GaRhIrTi [F-43m]; MACE-MPA-0 (machine-learned potential) (remark: without LO-TO splitting); ω_max(Γ): 227 cm-1